First-principles data

NiK$_{2}$Cl$_{4}$ [#139], (100) facet, 11.8 Å thick film | HSE06 | largest local magnetic moment (spin contribution): 1.732 μB
Ni$_{2}$CuGeO$_{6}$ [#146] | HSE06 (remark: doubtful) | largest local magnetic moment (spin contribution): 1.695 μB
MoNCl$_{3}$ (molybdenum nitride trichloride) [#2], point defect V$_\text{N}^{×}$ (site 2 of 2), 40-atom supercell | r2SCAN (remark: doubtful: the result may have an error that comes from the set-up or the analysis) | largest local magnetic moment (spin contribution): 0.780 μB
Ti2Ta3NbMn6 [I4mm] | GAM (remark: doubtful) | largest local magnetic moment (spin contribution): 0.646 μB
MnTe$_{2}$S$_{6}$ [#12], 2D form, 1 monolayer | r2SCAN+rVV10 | largest local magnetic moment (spin contribution): 3.028 μB
KCrO$_{2}$ (potassium chromite) [#194] | r2SCAN (remark: not the ground state) | largest local magnetic moment (spin contribution): 2.631 μB
VTi$_{3}$HfN$_{5}$ [#8], point defect Vac$_\text{Ti}^{×}$ (site 2 of 3), 30-atom supercell | HISS | largest local magnetic moment (spin contribution): 1.947 μB
V$_{2}$TaTiO$_{6}$ [#146] | HSE06 (remark: doubtful) | largest local magnetic moment (spin contribution): 2.529 μB
Cd6SSeTe4 [No. 156], neutral missing Cd atom (VCd) (site 6 of 6), 36-atom supercell | LDA | largest local magnetic moment (spin contribution): 0.000 μB
HgCuO$_{2}$ [#12] | HSE12 | largest local magnetic moment (spin contribution): 0.757 μB
FeLiRb$_{2}$F$_{6}$ [#225] | PBEsol | largest local magnetic moment (spin contribution): 4.132 μB
AlCrF$_{6}$ [#163] | r2SCAN+rVV10 | largest local magnetic moment (spin contribution): 2.555 μB
TlOsCl$_{6}$ [#166] | PBEsol | largest local magnetic moment (spin contribution): 1.501 μB
Ni$_{2}$Pt$_{3}$Co [#12] | r2SCAN | largest local magnetic moment (spin contribution): 2.203 μB
trirutile VTa$_{2}$O$_{6}$ | LDA (remark: not the ground state; doubtful: the moment doesn't fit the electron count, so bands are partly filled on this k-mesh) | largest local magnetic moment (spin contribution): 2.178 μB
VMo2CrO6 [R3] | mBEEF (remark: doubtful) | largest local magnetic moment (spin contribution): 2.260 μB